DFT results

Q: What does HSE06+D3(BJ)-ATM give for In2GaSbAs2 (space group #156)?
A: The calculated gap between filled and empty levels is 0.000 eV.

Task: estimate the HSE06@PBE result for GaAl2As3(100) surface (space group #119) (6.0 Å thick film).
Answer: calculated band gap 0.9 eV

Q: What does MACE-MPA-0 (machine-learned potential) give for neutral selenium on the tellurium site (SeTe) (site 3 of 3) in a sheet of BiSb3Se3Te3 (20-atom cell, chemical potentials of the pure elements)?
A: The defect formation energy is -0.1 eV.

Task: estimate the PBE result for the (100) surface of cementite (Fe3C) (space group Pnma) (5.0 Å film).
Answer: work function 3.9 eV